Calculated properties

gaseous CH2NH2, name: aminomethyl radical | binary-encounter-Bethe (BEB) theory on G0W0 levels//ωB97X-D3(BJ) (remark: this method missed its lab check) | peak total electron-impact ionization cross section: 5.91 Å²
gaseous BCl2(Me-amd), name: dichloro(N,N'-dimethylacetamidinato)borane | binary-encounter-Bethe (BEB) theory on Hartree-Fock orbitals with an ωB97M-V threshold (remark: this method missed its lab check) | peak total electron-impact ionization cross section: 21.3 Å²
gaseous SiCl2(NEtMe), name: dichloro(ethylmethylamido)silicon | binary-encounter-Bethe (BEB) theory on G0W0 levels//ωB97X-D3(BJ) (remark: this method missed its lab check) | peak total electron-impact ionization cross section: 21.1 Å²
gaseous GaH2(NHtBu), name: (tert-butylamido)dihydridogallium | binary-encounter-Bethe (BEB) theory on Hartree-Fock orbitals with an ωB97M-V threshold (remark: this method missed its lab check) | peak total electron-impact ionization cross section: 16.5 Å²
gaseous SnH3(tBu), name: (tert-butyl)trihydridotin | binary-encounter-Bethe (BEB) theory on Hartree-Fock orbitals with an ωB97M-V threshold (remark: this method missed its lab check) | peak total electron-impact ionization cross section: 15.7 Å²
gaseous Si(SiH3)Cl, name: chloro(silyl)silicon | binary-encounter-Bethe (BEB) theory on Hartree-Fock orbitals with an ωB97M-V threshold (remark: this method missed its lab check) | peak total electron-impact ionization cross section: 11.3 Å²
gaseous (CH2SiH2)3, name: 1,3,5-trisilacyclohexane | binary-encounter-Bethe (BEB) theory on G0W0 levels//ωB97X-D3(BJ) (remark: this method missed its lab check) | peak total electron-impact ionization cross section: 21.0 Å²
gaseous Zr(SiH3)(OMe)3, name: trimethoxo(silyl)zirconium | binary-encounter-Bethe (BEB) theory on G0W0 levels//ωB97X-D3(BJ) (remark: not checked against measurements) | peak total electron-impact ionization cross section: 24.4 Å² | electron energy at the peak of the ionization cross section: 74 eV